Calculated properties

r2SCAN ΔSCF on HSE06 geometries predicts that a Si atom (bonded to 3 O at 1.61 to 1.63 Å and 1 Si at 2.49 Å; 1.4 Å from the defect's centre; 4.6 Å into the amorphous SiO2 from the interface) at an O vacancy (charge 0; 3.9 Å into the amorphous SiO2 from the interface) in a stack of SiO2 on 4H-SiC(11-20) (remark: atoms' shifts narrowly missed their lab check; one small model of the interface; the frozen core made Si's shifts 12% too large in test molecules; includes this model's interface dipole) has a Si 2p binding energy minus its average over interior sites of the 4H-SiC without the defect of 1.89 eV.